DFT results

Co3PtPd2 intermetallic, (100) slab, ~11 Å thick, indexed on the ordered crystal's axes, outermost Pd replaced by Ir
functional: r²SCAN
net magnetic moment: 1.28 μB/atom

FeRuZn6 intermetallic (Cmcm, No. 63)
functional: HSE06
remark: not the ground state
net magnetic moment: 0.26 μB/atom

Hf3V (Fm-3m)
functional: GGA-PBEsol
net magnetic moment: 0.38 μB/atom

Co2Cu2Al (I4/mmm), (001) surface, 7.1 Å film
functional: r²SCAN
net magnetic moment: 0.57 μB/atom

HfNbMn2 intermetallic (Fm-3m, No. 225), (110) face, 8.7 Å slab
functional: HSE06
net magnetic moment: 0.90 μB/atom

LiNbFeSn (F-43m), (110) surface, 6.5 Å film
functional: r2SCAN+rVV10
net magnetic moment: 0.17 μB/atom

Co2Pd6Ni (Fmmm), (010) surface, 11.1 Å film
functional: GGA-PBEsol
net magnetic moment: 0.77 μB/atom

Cs2VCl4Br2 (I4/mmm, No. 139), (100) face, 11.0 Å slab
functional: HSE06
net magnetic moment: 0.11 μB/atom

SrRuTeO6 (P312, No. 149)
functional: HSE06
net magnetic moment: 0.22 μB/atom

Ti2NbCo4Ag intermetallic (P2/m, No. 10)
functional: GGA-PBEsol
net magnetic moment: 0.17 μB/atom

Zr3MnIn6 intermetallic (Pm, No. 6)
functional: HSE06
net magnetic moment: 0.39 μB/atom

MgV5Ru6 intermetallic, (001) slab, ~13 Å slab cut parallel to {110} of the cubic parent structure, with Ni occupying the outermost Ru sites
functional: r²SCAN
net magnetic moment: 0.35 μB/atom